First-principles data

Task: estimate the ωB97M-V/C-PCM//B3LYP-D4 result for Al silicate Al-O scission by H2O2(aq) (cluster model Al(OH)2(H2O)-OSi(OH)3, no O-O scission) (explicit solvation by 3 further H2O, 1 mol dm⁻³ etchant, mechanism in which the metal first coordinates the new ligand) (remark: this method missed its lab check; includes the metal's uptake of water; the metal may hold too few waters; forms with a further bridge, which can be much lower, were left out).
Answer: ΔG(TS3, H transfer) vs. separated reactants at 25 °C 35.0 kJ mol⁻¹

Task: estimate the r²SCAN on r²SCAN+rVV10 geometries result for a slab model of the antipolar orthorhombic Pbca HfO2 (211) surface (free-standing, 2 cation layers) (Miller indices referred to a 10.0 × 5.2 × 5.0 Å cell, clean surface) (remark: not checked against measurements; it may have no barrier to the lower form; only metastable).
Answer: surface formation energy (mean of both faces) 1.4 J/m^2, energy with respect to the bulk monoclinic (P21/c) phase 1003.9 meV per cation and size of the vacuum-level shift from one face to the other 0.00 eV

Q: What does r²SCAN+rVV10 give for the band of the bend of OH bonded to Si (the highest in wavenumber of 3 such; 2 modes per cell) at the reacting site after the step Ge-O-H* + HfCl4 → Ge-O-HfCl3* + HCl (earlier: GeCl4 binds at O-H and loses Cl as HCl, then H2O replaces the grafted group's Cl with OH, releasing HCl (three times)) on (101)-oriented alpha-cristobalite SiO2 with 4.9 Q3 Si-OH surface sites per nm² (cell area 1.6 nm²) (remark: such values missed their lab check in r2SCAN+rVV10; the product may have lower forms)?
A: The intensity-weighted ⟨ν̃_harm⟩ is 1043 cm-1 and the harmonic wavenumber with deuterium substituted for hydrogen is 801 cm-1.

Task: estimate the G0W0@ωB97X-D3(BJ)//ωB97X-D3(BJ) result for gaseous SiH(NEt2)2 (name: bis(diethylamido)hydridosilicon) (remark: not checked against measurements).
Answer: BE of occupied level 13 (levels counted from the highest, degeneracies grouped) 14.0 eV, BE of occupied level 14 (levels counted from the highest, degeneracies grouped) 14.4 eV, BE of occupied level 15 (levels counted from the highest, degeneracies grouped) 14.4 eV, BE of occupied level 16 (levels counted from the highest, degeneracies grouped) 14.7 eV, BE of occupied level 17 (levels counted from the highest, degeneracies grouped) 15.2 eV and BE of occupied level 18 (levels counted from the highest, degeneracies grouped) 16.0 eV

Q: What does r²SCAN ΔSCF give for the Ga_Si–Vac_C complex in 4H-SiC (4H polytype, charge +1, on the C site with 4 Si at 1.89 Å and the Si site with 4 C at 1.89 to 1.90 Å, atom: Si with 3 C at 1.86 Å, 2.0 Å from the defect) (remark: such values missed their lab check; the frozen core may make Si's shifts 10 to 20% too large)?
A: The Si 2p core-level shift relative to the same site in the perfect crystal is 0.54 eV, the ΔEB(Si 2p) relative to the perfect-crystal Si site average is 0.56 eV, the Si 2p initial-state CLS vs. the equivalent site in defect-free bulk is 1.01 eV and the final-state relaxation contribution to the Si 2p BE shift from the perfect-lattice value at the same site is -0.47 eV.

Task: estimate the r²SCAN+rVV10 result for the band of the antisymmetric B-H stretch of BH2 bonded to two Si (one mode per cell) at the reacting site after the step B2H6(g) → BH3* + BH3(g) (at the two atoms of one dimer (bare Si and bare Si)) on 2×1 Si0.25Ge0.75(001) with an adlayer of hydrogen everywhere but the reacting site (cell area 2.5 nm²) (remark: the product may have lower forms).
Answer: average length of the bonds undergoing the stretching vibration 1.199 Å and bond-projected interatomic force constant in Cartesian coordinates 21.1 eV/Å²

Q: What does G0W0@ωB97X-D3(BJ)//ωB97X-D3(BJ) give for gaseous Zr(SiH3)Cl3 (name: trichloro(silyl)zirconium) (remark: not checked against measurements)?
A: The BE of occupied level 7 (levels counted from the highest, degeneracies grouped) is 13.5 eV, the BE of occupied level 8 (levels counted from the highest, degeneracies grouped) is 13.8 eV, the BE of occupied level 9 (levels counted from the highest, degeneracies grouped) is 17.7 eV, the BE of occupied level 10 (levels counted from the highest, degeneracies grouped) is 24.8 eV and the BE of occupied level 11 (levels counted from the highest, degeneracies grouped) is 38.5 eV.

Task: estimate the DFT-HSE06 result for O_i close to the Si(001)–Al2O3 boundary (0.6 Å into the Si from interface 2, the lower (001) face of Si against Al2O3, bonded to 2 Si at charge 0, bonded to 2 Al at charge -2) (remark: one site in one model; its depth differs with its charge).
Answer: total spin moment in charge state -2 0.00 μB, distance from the O atom to its nearest bonded neighbor, Al, in the -2 charge state 1.717 Å and net atomic charge on the O atom from IAO population analysis, charge state -2 -0.99 e

Q: What does r²SCAN+rVV10 give for the etch step *AlF + HF(g) → *AlF-F + H (on 1 N) (HF splitting its H-F bond) on AlN(0001) partially F-terminated (0.75 F per top Al) (at a site with one Al that starts bonded to F at 1.67, N at 1.91, N at 1.93 and N at 1.93 Å, 1.00 nm² cell) (remark: the polar slab has an unscreened field; the saddle covers only a later part of the step; charges from the smooth valence density)?
A: The combined Bader charge at the saddle point of the atoms originally in the gas phase is -0.15 e.

Task: estimate the DD-r²SCAN result for Mg on B's site in BN [F-43m] (in its lowest form at each charge) (remark: not checked against measurements).
Answer: (0/1-) defect level above the top of the valence band 0.92 eV, rate of change with pressure of ET − EV for the (0/-1) level 1 meV/GPa and pressure coefficient of EC − ε(0/-1) 3 meV/GPa

Q: What does rev-vdW-DF2 give for an ordered monolayer of the amine C8H19N (R-NH2 → RNH2*, R = octyl) on pristine Rh(111) (packing density 4.02 molecules/nm², 1 per supercell) (remark: this kind of calculation missed its lab check; such changes were mostly too negative)?
A: The ΔΦ is -2.88 eV.

Task: estimate the DFT-r2SCAN result for an As dangling bond (backed by two Ga and one As) with O in place of the As near the interface of Al2O3 on As-terminated GaAs(001) (1.2 Å from interface 2 on the GaAs side, bottom As-terminated GaAs(001) surface in contact with Al2O3) (remark: one site in one model; the defect moves or rebonds away from this site; the same calculation in HSE06 missed its lab check).
Answer: defect transition level (+1/-1) above EV of GaAs 0.00 eV

Q: What does r²SCAN-D4//ωB97X-D3(BJ) give for the gas-phase ligand exchange MoCp2Cl2 + SiH3N(CH3)2 → Mo(N(CH3)2)Cp2Cl + SiH3Cl (remark: not checked against measurements; part of the path wasn't followed, so the barrier may be higher)?
A: The relative enthalpy ΔH of the singlet TS in step 1 of 2 at 298 K (separated reactants as zero) is 137.3 kJ mol⁻¹.

Q: What does r²SCAN+rVV10 give for the reaction Si-C + CH3OH → Si-OCH3 + H-C of one molecule with one Si-C bond in amorphous Si-O-C network in which 9% of the atoms are C and none are H (model stoichiometry Si42C10O64) (at one 1.92 Å bond picked as typical, with the attacked Si bonded to 2 O and 2 C, and the leaving C to 4 Si at angles of 100°, 110° and 113° to the bond, with the molecule beside it, before it reacts) (remark: the glass is a bond-switching model)?
A: The Bader charge on the attacked Si atom is 3.01 e, the net Bader charge on the departing C is -2.66 e, the partial charge (Bader) on the molecule's O is -1.18 e and the AIM charge on the hydrogen atom being transferred is 0.62 e.

Task: estimate the DFT-r2SCAN result for the Si_C–Vac_C complex in diamond (C) (net magnetization 2 μB (q = 0), 1 μB (q = -1)) (remark: such energies were too low in their lab check).
Answer: vertical photoluminescence energy for electron capture at charge 0 3.25 eV, vertical photoionisation energy for electron release from charge state -1 3.35 eV, vertical emission energy for radiative capture of a hole by the defect in charge state -1 1.01 eV and E_opt (vertical), hole photoionization to the valence band from charge 0 1.11 eV

Q: What does rev-vdW-DF2 give for the surface step Ti(CH3)Cl3* + H* → TiCl3* + CH4* on the Si/Ti-terminated (131) surface of C54 TiSi2, indexed with a < b < c (remark: this method puts whole depositions too far uphill)?
A: The reaction energy for separately adsorbed reactants and products is -1.20 eV.